DFT results

formula	symmetry	system	functional	remark	E_surf [J/m^2]
rhombohedral CdZn2S3	R3m, No. 160	(11-20) face, 5.8 Å film	r2SCAN	-	0.47
tetragonal SrRu2GeAs	I4mm, No. 107	(100) face, 4.2 Å film	r2SCAN	-	1.58
tetragonal SrCu4Sn2	I4/mcm, No. 140	(101) face, 8.4 Å film	PET-OMAD-S (machine-learned potential)	-	0.98
tetragonal LaCo2P2	P4/nmm, No. 129	(100) face, 6.0 Å film	r²SCAN+rVV10	doubtful: it includes the strain energy of another functional's geometry	1.55
stannite Cu2FeSnS4	-	(100) face, 8.1 Å film	PBEsol+SOC	not the ground state	0.81
tetragonal Ta2NbGa2	P4/mbm, No. 127	(100) face, 3.4 Å film	HSE06	doubtful: it includes the strain energy of another functional's geometry	2.74
trigonal Ti6Ta2Mo	P-3, No. 147	(11-20) face, 7.8 Å film	SevenNet-l3i5 (machine-learned potential)	doubtful	1.59
rhombohedral Ta6Zn7	R-3m, No. 166	(10-11) face, 8.5 Å film	PBEsol	-	2.61
rhombohedral MgSc2Pd4Sn	R-3m, No. 166	(11-20) face, 9.1 Å film	HSE06	doubtful: it includes the strain energy of another functional's geometry	1.22
tetragonal CaRuAsF	P4/nmm, No. 129	(100) face, 6.0 Å film	HSE06	doubtful: it includes the strain energy of another functional's geometry	1.31
FeAuZn	P4/nmm	(100) surface, 11.8 Å film	PBEsol	-	1.60
monoclinic MgAg8Sn2	C2/m, No. 12	(110) face, 3.9 Å film	HSE12s	doubtful: it includes the strain energy of another functional's geometry	0.82
orthorhombic CaO2	Immm, No. 71	(001) face, 13.7 Å film	PET-OMat-S (machine-learned potential)	-	0.69
orthorhombic CsNa2H2F	Immm, No. 71	(010) face, 11.5 Å film	r²SCAN+rVV10	-	0.31
monoclinic RhCuSe4	P2/m, No. 10	(100) face, 14.4 Å film	PBEsol	-	0.43
rhombohedral RuRh2Co	R-3m, No. 166	(11-20) face, 7.9 Å film	r2SCAN	doubtful	2.54
hexagonal Sr6AlSb2	P-62m, No. 189	(10-10) face, 22.4 Å film	BLYP	doubtful: it includes the strain energy of another functional's geometry	0.36
CaCo2Sn2	I4/mmm	(100) surface, 6.3 Å film	r2SCAN	-	1.00
tetragonal Ta2MoSi2	P4/mbm, No. 127	(100) face, 13.1 Å film	PBEsol	-	2.63
tetragonal Rh4Ni	I4/mmm, No. 139	(001) face, 18.2 Å film	r2SCAN	-	2.70
Zr4RuRh	P4/mmm	(101) surface, 15.6 Å film	PBEsol	-	2.12
cubic MgRhPdZn	F-43m, No. 216	(110) face, 8.6 Å film	PBEsol	-	1.64
USiS	P4/nmm	(100) surface, 3.7 Å film	r²SCAN+SOC	doubtful: it includes the strain energy of another functional's geometry	1.00
MoCuAl4	P4/mmm	(101) surface, 13.5 Å film	PET-OMAD-S (machine-learned potential)	doubtful: the cells may differ in a second way, such as a distortion that only some of them made, so their differences needn't come from the stated change	0.81
tetragonal Mg2ScZn	I4/mmm, No. 139	(100) face, 6.8 Å film	r2SCAN	-	1.15
orthorhombic Sr2Ni3	Immm, No. 71	(100) face, 8.4 Å film	PET-OMat-S (machine-learned potential)	-	0.78
cubic CaYAuSn	F-43m, No. 216	(110) face, 10.3 Å film	PET-MAD-S 1.6 (machine-learned potential)	-	0.82
rhombohedral CuPtF6	R-3, No. 148	(10-10) face, 7.2 Å film	r2SCAN	-	0.91
cubic CoNiAs	F-43m, No. 216	(110) face, 3.8 Å film	LDA	doubtful: it includes the strain energy of another functional's geometry	1.71
tetragonal Ir3PtGa4	P4/mmm, No. 123	(110) face, 10.3 Å film	r²SCAN+SOC	doubtful: it includes the strain energy of another functional's geometry	1.51
tetragonal YSF	-	(100) face, 20.5 Å film	r²SCAN+D3(BJ)+SOC	doubtful: it includes the strain energy of another functional's geometry	1.11
triclinic MnIr2Ni6	P-1, No. 2	(001) face, 5.4 Å film	PBEsol	not the ground state	2.76